P63mc phase of ZnO incorporating 2.6×10²¹ Ge atoms per cm³ in place of 6.25% of its Zn atoms, neutral dopants on a regular lattice, r2SCAN cell of the dopant-free crystal, SOC off; HSE06 on r²SCAN geometries (remark: not checked against measurements); mean energy of the Ge p level in the conduction band (above the valence band edge): 6.00 eV; bottom of the Ge p level in the conduction band (above the valence band edge): 5.83 eV; top of the Ge p level in the conduction band (above the valence band edge): 6.07 eV; filling of the Ge p level in the conduction band: 0.0 %; share on Ge of the Ge p level in the conduction band: 33 %